Computed values

* half-Heusler ScPtSn: HSE06 calculated E_gap 0.0 eV
* RhAg2F8 (No. 12): r²SCAN (remark: doubtful: it relaxed to a cell whose proportions differ from the given one's by over 8%) softest optical mode frequency at q = 0 (negative if unstable) -210.4 cm-1
* Sc4Ru3Ga (No. 166), neutral Ru-on-Sc antisite defect (next to 1 Ga, 7 Ru and 6 Sc), pure-element reservoirs, 32-atom supercell: PBEsol formation energy 2.1 eV
* Sr3Sn12P2Se13 (No. 1), well-separated dopants: vdW-DF3-opt1 calculated largest E_g near the Fermi energy 0.302 eV, calculated energy gap between occupied and unoccupied states 0.000 eV
* Ga3N2P (P3m1), neutral Ga vacancy (next to 1 N), 24-atom cell, from the pure elements: LDA (remark: doubtful: it includes the strain energy of another functional's geometry) formation energy 1.4 eV
* Ag3Cu7 (P4/mmm): EAM (force field) (remark: doubtful: it relaxed to a cell whose proportions differ from the given one's by over 8%) VRH shear modulus G 43.66 GPa, Young's modulus (Voigt–Reuss–Hill average) 118.3 GPa, single-crystal elastic constant C11 221.3 GPa, single-crystal elastic constant C12 85.19 GPa, single-crystal elastic constant C13 121.6 GPa, single-crystal elastic constant C33 141.8 GPa
* Ta4Ga2C (No. 55): MACE-MPA-0 (machine-learned potential) (remark: without LO-TO splitting) highest Γ-point phonon frequency 455 cm-1
* fergusonite LaNbO4, substitutional Re impurity at the Nb site, 1 out of 4: PBEsol net magnetic moment of the simulation cell (spin only) 2 Bohr magnetons
* WCo3, (100) film, about 8 Å thick ({0001} on the underlying hexagonal axes), with Ir for the outermost Co: PBEsol average nearest-neighbor distance ⟨d_NN⟩ 2.492 angstrom, height difference Δz between the highest and lowest atoms 6.479 angstrom, minimum distance d_min from a substitution site to any atom in the rest of the slab 2.537 angstrom
* Ti13Nb3 (No. 38), substitutional Ta impurity at the Ti site (site 1 of 7), 1 out of 26: PBEsol substitution energy E_sub 0.1 eV
* (1 0 0) La2Ni2Ga surface (No. 65), film 5.9 angstroms in thickness: HSE06 calculated E_gap 0.0 eV
* SrYZn2Ga2 (P-3m1), (11-20) surface, 6.7 Å film: r2SCAN+SOC DOS within ~0.2 eV of E_F 0.784 states/eV per atom